Computed values

Cd2TeSe [P-4m2], (110)-plane biaxial strain: -1.2% by mBJ -> hole effective mass (harmonic mean over directions) 0.359 mₑ
SnSSe, nanosheet by GGA-PBE -> computed bandgap energy 0.92 eV
19H-silicon carbide [P3m1], (11-20)-plane biaxial strain: +0.75% by CHGNet 0.3.0+D3(BJ) (machine-learned potential) -> strain energy 0.973 meV per atom, mean in-plane stress σ∥ (positive = tensile) 2.368 GPa
Sc2Ga [P63/mmc] by r²SCAN -> formation enthalpy -0.55 eV per atom
Zr3Nb2O10 [C2/m] by GGA-PBEsol -> shortest O nearest-neighbour distance 2.121 Å, longest center-to-vertex distance in the O coordination polyhedron 2.543 Å
HfSiC2 [P63mc], +0.5% biaxial strain in the (10-10) plane by r²SCAN -> strain energy 0.664 meV per atom, mean in-plane stress σ∥ (positive = tensile) 1.636 GPa
In2NP [P3m1] by CHGNet 0.3.0 (machine-learned potential) -> average volume per atom 20.7 Å3/atom
Al2PAs [P-4m2], -1% uniaxial strain along [110] by GGA-PBEsol -> computed bandgap energy 1.25 eV